Computed values

K substituting for Sr in Al$_3$GaPt$_4$Sr$_2$ in C222 (1 in 6) was studied in r2SCAN, where its DOS near E$_F$ (about ±0.4 eV) equals 0.417 states/eV per atom.
Pb substituting for In in In2Se in P63/mmc (1 in 16) was studied in HSE06, where its DOS near E$_F$ (about ±0.4 eV) equals 0.325 states/eV per atom.
Hf substituting for Ta in Ta2Mn3Ge in R-3m (1 in 8) was studied in PBEsol, where its DOS near E$_F$ (about ±0.4 eV) equals 0.965 states/eV per atom, its spin polarization around the Fermi energy equals 45.06 %, its total spin moment per cell equals 11.03 Bohr magnetons and its largest atomic spin magnetic moment equals 1.065 Bohr magnetons.
C substituting for B (9-fold site) in Fe$_3$B$_4$ in Immm (1 in 20) was studied in r2SCAN, where its DOS near E$_F$ (about ±0.4 eV) equals 0.442 states/eV per atom, its spin polarization around the Fermi energy equals -31.62 %, its total spin moment per cell equals 26.32 Bohr magnetons and its largest atomic spin magnetic moment equals 2.132 Bohr magnetons.
Within LDA, Cu substituting for Zn in ZnCaSi in P6$_3$/mmc (1 in 8) is found to have a DOS near E$_F$ (about ±0.4 eV) of 0.249 states/eV per atom.
Within r2SCAN-L, a neutral Ti vacancy (14-fold site) in Ti2V5W5 in P3m1 (36-atom cell) is found to have a DOS near E$_F$ (about ±0.4 eV) of 1.202 states/eV per atom.
A neutral vacant Ir site (site 3 of 4) in Ir$_9$Ta$_2$Zr in P4/mmm (24-atom cell) was studied in BEEF-vdW, where its DOS near E$_F$ (about ±0.4 eV) equals 0.633 states/eV per atom.
Within PBEsol, NiPt$_3$La$_4$ in Pmm2 is found to have a DOS near E$_F$ (about ±0.4 eV) of 0.736 states/eV per atom.